C_O + F near the interface of amorphous Al$_{2}$O$_{3}$ on amorphous InGaZnO$_{4}$, 6.3 Å into the amorphous InGaZnO4 from interface 2 / HSE06 (remark: one site in one model; includes a wider rearrangement of the stack; an unsure charge correction; not checked against measurements) / fluorine binding energy with respect to interstitial F 6.3 Å into amorphous InGaZnO$_{4}$ (positive = bound), Fermi level at the valence-band maximum of amorphous InGaZnO$_{4}$ 1.63 eV / E$_{b}$(F) referenced to F interstitial 6.3 Å inside a-InGaZnO$_{4}$, bound > 0, E$_{F}$ = midgap of a-InGaZnO$_{4}$ 2.94 eV / E$_{B}$, positive when bound, relative to interstitial F 6.3 Å deep in amorphous InGaZnO$_{4}$, E$_{F}$ = E$_{CBM}$ of amorphous InGaZnO$_{4}$ 2.94 eV